Task: estimate the EAM (force field) result for the (001) surface of AuAg [Pmma] (10.0 Å film).
Answer: surface formation energy 1.2 J/m2

Task: estimate the rev-vdW-DF2 result for a (10-10)-oriented surface of hexagonal Mg3PdGa2Al3 [No. 189] (5.9 Å thick film) (remark: doubtful: it includes the strain energy of another functional's geometry).
Answer: surface formation energy 1.1 J/m2

Task: estimate the DFT (PBEsol) result for a (110)-oriented surface of monoclinic Ni3In4 [No. 12] (7.8 Å thick film).
Answer: surface formation energy 1.2 J/m2

Task: estimate the MACE-MPA-0+D3(BJ) (machine-learned potential) result for a (010)-oriented surface of orthorhombic Al3PAs2 [No. 44] (17.9 Å thick film).
Answer: surface formation energy 0.9 J/m2

Task: estimate the hybrid DFT (HSE06) result for a (110)-oriented surface of Heusler TiPd2Al [No. 225] (10.9 Å thick film) (remark: doubtful: it includes the strain energy of another functional's geometry).
Answer: surface formation energy 1.6 J/m2

Task: estimate the hybrid DFT (HSE06) result for a (10-10)-oriented surface of hexagonal Ti2Al [No. 189] (4.3 Å thick film) (remark: doubtful: it includes the strain energy of another functional's geometry).
Answer: surface formation energy 1.8 J/m2

Task: estimate the hybrid DFT (HSE06) result for the (10-10) surface of Zr6SiSb2 [P-62m] (19.5 Å film) (remark: doubtful: it includes the strain energy of another functional's geometry).
Answer: surface formation energy 1.6 J/m2

Task: estimate the MACE-MPA-0 (machine-learned potential) result for a (11-20)-oriented surface of trigonal LaSnSbO6 [No. 149] (8.0 Å thick film).
Answer: surface formation energy 1.2 J/m2

Q: What does PBEsol+D3 give for the (010) surface of BaHOBr [Pnma] (4.3 Å film) (remark: doubtful: it includes the strain energy of another functional's geometry)?
A: The surface formation energy is 0.4 J/m2.

Task: estimate the SevenNet-0 (machine-learned potential) result for a (100)-oriented surface of orthorhombic Hf2TiIrO8 [No. 35] (10.0 Å thick film).
Answer: surface formation energy 0.8 J/m2

Task: estimate the DFT (LDA) result for a (010)-oriented surface of orthorhombic Ba3Al4 [No. 71] (12.7 Å thick film) (remark: doubtful: it includes the strain energy of another functional's geometry).
Answer: surface formation energy 0.8 J/m2

Q: What does DFT (LDA) give for the (110) surface of RuIrO4 [I41md] (6.7 Å film) (remark: doubtful: it includes the strain energy of another functional's geometry)?
A: The surface formation energy is 2.5 J/m2.

Task: estimate the DFT (PBEsol) result for a (001)-oriented surface of orthorhombic TaV2Ge6 [No. 21] (6.6 Å thick film).
Answer: surface formation energy 1.8 J/m2

Task: estimate the vdW-DF3-opt2 result for a (001)-oriented surface of orthorhombic Pt5Cu6Zn [No. 71] (17.1 Å thick film) (remark: doubtful: it includes the strain energy of another functional's geometry).
Answer: surface formation energy 2.0 J/m2

Task: estimate the HSE12s result for a (010)-oriented surface of monoclinic rubidium bisulfide [No. 11] (15.1 Å thick film) (remark: doubtful: it includes the strain energy of another functional's geometry).
Answer: surface formation energy 0.2 J/m2

Task: estimate the hybrid DFT (HSE06) result for a (010)-oriented surface of orthorhombic GeSiCSn [No. 25] (13.2 Å thick film) (remark: doubtful: it includes the strain energy of another functional's geometry).
Answer: surface formation energy 1.1 J/m2

Task: estimate the PBEsol+D3 result for a (11-20)-oriented surface of trigonal RbMgSbBr6 [No. 149] (3.5 Å thick film) (remark: doubtful: it includes the strain energy of another functional's geometry).
Answer: surface formation energy 0.3 J/m2

Q: What does DFT (r2SCAN) give for a (100)-oriented surface of tetragonal IrPdZnSn [No. 119] (8.3 Å thick film)?
A: The surface formation energy is 1.3 J/m2.

Task: estimate the DFT (r2SCAN) result for a (11-20)-oriented surface of trigonal PdAuSnSb [No. 156] (4.2 Å thick film).
Answer: surface formation energy 0.6 J/m2

Task: estimate the TM result for a (110)-oriented surface of tetragonal Ir2ZnGa [No. 123] (10.6 Å thick film) (remark: doubtful: it includes the strain energy of another functional's geometry).
Answer: surface formation energy 2.3 J/m2

Q: What does MACE-MPA-0 (machine-learned potential) give for the (001) surface of RhAs2 [P21/c] (5.6 Å film)?
A: The surface formation energy is 0.9 J/m2.

Task: estimate the MACE-MPA-0 (machine-learned potential) result for the (10-11) surface of Y2Se3 [R-3c] (5.9 Å film).
Answer: surface formation energy 0.5 J/m2

Task: estimate the SOGGA result for a (001)-oriented surface of monoclinic Sr5Ca2 [No. 15] (10.6 Å thick film) (remark: doubtful: it includes the strain energy of another functional's geometry).
Answer: surface formation energy 0.5 J/m2

Task: estimate the DFT (r2SCAN) result for a (001)-oriented surface of α-silver vanadium trioxide (10.6 Å thick film).
Answer: surface formation energy 0.5 J/m2